r2SCAN+rVV10 shifted to the HSE06 gap gives Ba5Sb2OS in P4/mmm a RI (long-wavelength limit) of 2.67, an ε_∞ of 7.15, an index of refraction at 589 nm of 3.21, a long-wavelength refractive-index anisotropy of 0.000, a birefringence (λ = 589 nm) of 0.172 and a direct optical absorption onset E_onset at 1 μm⁻¹ of 1.18 eV.
DFT (r2SCAN) gives tetragonal V5Fe4P4 in I4/m a ρλ product along the least favorable axis of 25.1 ×10⁻¹⁶ Ω m² and a spin polarisation of the current of -58 %.
r2SCAN+rVV10 gives triclinic C12H10Cl2CsN2O4 in P-1 a m*_DOS,h of 5.8 m₀, an effective valence band density of states (300 K) of 3.5e+20 per cm³ and a ΔE(VB1–VB2) of 0.90 eV.
r2SCAN+rVV10 gives triclinic PdTeCl2 in P-1 a Bader volume averaged over Pd sites of 18.0 Å³, a Bader volume averaged over Te sites of 24.4 Å³ and a Bader volume averaged over Cl sites of 27.3 Å³.
DFT (r2SCAN) predicts that rhombohedral KCa3SbO6 in R-3c has a shortest Sb–O bond length of 2.01 Å, a shortest Ca–O bond length of 2.39 Å and a shortest K–O bond length of 2.54 Å.
DFT (r2SCAN) gives MnAl4 in Cm a d ln μ/d ln V of the magnetic moment μ of 2.69 and a K of 92.1 GPa.
DFT (r2SCAN) gives monoclinic Pd4AuSb in C2/m a Pd 4d projected DOS at the Fermi level (states/eV per Pd atom) of 0.36, an Au 5d projected DOS at the Fermi level (states/eV per Au atom) of 0.15, a Sb 5s projected DOS at the Fermi level (states/eV per Sb atom) of 0.13 and a Sb 5p projected DOS at the Fermi level (states/eV per Sb atom) of 0.50.
r2SCAN+rVV10 predicts that Tl2HBr3 in C2/c has an electron effective mass m* of 0.47 m₀.